First-principles data

- a-InGaZnO (In:Ga:Zn = 2:1:1), O atom (of a hydroxyl; neighbours In at 2.14 Å (which has 5 O), In at 2.35 Å (6 O), In at 2.41 Å (6 O); H at 0.976 Å; 0.98 Å from the defect) at interstitial H (charge -1; as a hydroxyl; nearest metals In at 2.4 Å, In at 2.6 Å, Zn at 2.6 Å, In at 2.6 Å and In at 3.3 Å): r²SCAN (remark: such values missed their lab check; a learned potential made the glass; it may ionize in a larger cell; metals trap two of the electrons, and in HSE06 such forms are almost never as stable as charge +1) ¹⁷O quadrupolar coupling constant C_Q -5.17 MHz, asymmetry parameter of the nuclear quadrupole interaction 0.66
- Pt on free-standing pristine 1L 1H-MoS2 under +2% biaxial strain (tensile): r2SCAN+rVV10 (remark: this method missed its lab check) maximum binding energy over all sites, relative to the free atom (positive = bound) 3.26 eV, transition-state energy relative to the isolated atom, for passage through the sheet -0.11 eV, energy of the Pt atom at its global minimum site, bulk Pt as reference 2.85 eV, formation energy of the pass-through transition state, referenced to bulk Pt 6.00 eV
- amorphous Al2O3 with 7.2 OH per nm², H2 adsorbed on a full inhibitor layer of pyrrole (bound by pyrrole + OH* → C4H4N* + H2O; 2.7 per nm²), 1.11 nm² cell, gas at 10 Pa: transition-state theory on HSE06-D3(BJ)//r2SCAN+rVV10 (remark: r2SCAN+rVV10 missed its lab check on layers' densities and losses; one patch of a glass that a learned potential made; the slab has a lower form) log₁₀ of the equilibrium fractional surface coverage of the undissociated molecule at 250 °C, reactions excluded -8.1
- gas-phase reaction Ga(EtCp) → Ga + EtCp: ωB97M(2)//PBE0-D3(BJ) (remark: not checked against measurements) enthalpy of bond dissociation at 298 K 354.9 kJ mol⁻¹